Computed values

[r2SCAN+rVV10] Ca6P3N (No. 148), at 600 K: frequency below which heat is carried (50%) = 48 cm-1, frequency below which heat is carried (90%) = 138 cm-1
[r2SCAN+rVV10] BSeF (P3m1), at 600 K: frequency below which heat is carried (50%) = 62 cm-1, frequency below which heat is carried (90%) = 141 cm-1
[r²SCAN] In2CuPS2 (No. 119), at 300 K: frequency below which heat is carried (50%) = 33 cm-1, frequency below which heat is carried (90%) = 81 cm-1
[r²SCAN] barium indate (No. 25), at 300 K: frequency below which heat is carried (50%) = 48 cm-1, frequency below which heat is carried (90%) = 244 cm-1
[r2SCAN+U] CrTiWO6 (chromium titanium tungsten oxide) (No. 102), at 600 K: frequency below which heat is carried (50%) = 66 cm-1, frequency below which heat is carried (90%) = 234 cm-1
[r2SCAN+rVV10] AlPSe3S (No. 1), at 600 K: frequency below which heat is carried (50%) = 41 cm-1, frequency below which heat is carried (90%) = 123 cm-1
[r²SCAN] SrPdPt2O6 (strontium palladium platinum oxide) (No. 65), at 300 K: frequency below which heat is carried (50%) = 68 cm-1, frequency below which heat is carried (90%) = 176 cm-1
[r2SCAN+rVV10] Ce-Pt-Bi compound CePtBi (No. 216), at 300 K: frequency below which heat is carried (50%) = 41 cm-1, frequency below which heat is carried (90%) = 89 cm-1